formula & space group & case & theory & remark & ¹⁹F isotropic hyperfine interaction A_iso [MHz] & axial component b of the fluorine-19 hyperfine interaction (A∥ = a_iso + 2b) [MHz] \\
\hline
α-Al2O3 & R-3c & complex of a carbon substitutional on oxygen and a fluorine substitutional on oxygen, charge 0, spin 1/2, about C1 symmetry, nucleus: F with 2 Al at 1.84 to 1.90 Å, part of the defect, 2.71 Å from the atom with the most spin & r2SCAN on HSE06 geometries & in a test radical the isotropic part was over 25% off the all-electron value & -10.3 & 4.68 \\
bixbyite In2O3 & Ia-3 & Mo on In's site next to interstitial F, charge +1, spin 1/2, on the In site with 6 O at a mean 2.19 Å, about C1 symmetry, nucleus: F with 1 Mo at 2.07 Å, 2 In at 2.21 to 2.37 Å and 2 O at 2.30 to 2.36 Å, part of the defect, 2.07 Å from the atom with the most spin & r2SCAN on HSE06 geometries & in a test radical the isotropic part was over 25% off the all-electron value & 20.8 & 20.3 \\